carbon-depositing step CNH* → NH* + C* on the (110) face of molybdenum by RPBE//rev-vdW-DF2 => activation energy from the adsorbed reactant 0.96 eV
CCHC(O)CHCCHC* fragmentation step giving CCHCCHCO* + CHC* on an Ru(0001) slab by r2SCAN+rVV10//rev-vdW-DF2 (remark: the same calculation in rev-vdW-DF2 missed its lab check) => activation energy from the adsorbed reactant 1.19 eV